Formula & Space group & Case & Functional & Remark & Result \\
\hline
ordered W₀.₅Mo₀.₅Si & P4mm & substitutional Mn impurity at the Mo site, on 1 of 8 sublattice sites & r²SCAN & - & substitution energy 0.95 eV \\
GaRh₂V & I4/mmm & neutral vanadium monovacancy, supercell size: 32 atoms, reference: pure elements & SevenNet-0 (machine-learned potential) & - & defect formation energy 0.94 eV \\
AgAl₂Ti & I4̄m2 & (100) face, d_slab = 7.8 Å & r²SCAN & - & density of states within about 0.2 eV of the Fermi level 0.917 states/eV per atom \\
Ir₃Ti & P6₃/mmc & (101̄1) face, d_slab = 9.6 Å & r²SCAN+SOC & - & surface energy 3.02 J/m2 \\
SSeSn & C2/c & sheet, 1 layer thick & HSE06+D3 & - & electron affinity 4.95 eV \\
Pd6AuSb2 & C2/m & - & rev-vdW-DF2 & doubtful: it includes the strain energy of another functional's geometry & energy of formation -0.18 eV/atom \\
AgCu₄Hf₄Pd₃ & I4mm & - & HSE06 & - & volume 16.3 Å³/atom \\
As₂CdSr₂ & Cmc2₁ & neutral As monovacancy (8-fold site), periodic cell with 30 atoms & r²SCAN & - & net spin moment of the cell 1 μB; largest spin moment on one atom 0.107 μB \\
ClCuIn₂Se₃ & P1 & neutral In monovacancy (site 2 of 2), periodic cell with 35 atoms & LDA & - & net spin moment of the cell 1 μB; largest spin moment on one atom 0.470 μB \\
Cd₅MgSeTe₅ & Pm & - & SCAN+rVV10 & - & calculated widest gap near the Fermi level 1.004 eV; calculated gap between filled and empty levels 1.004 eV \\
Ge₂Sc & Cmcm & substitutional Ga impurity at the Ge site (next to 2 Ge and 6 Sc), on 1 of 36 sublattice sites & PBEsol & - & substitution energy 0.44 eV \\
Au₄In₂LaSc & R3̄m & substitutional Pd impurity at the Au site (14-fold site), on 1 of 16 sublattice sites & PBEsol & - & density of states within about 0.4 eV of the Fermi level 0.461 states/eV per atom \\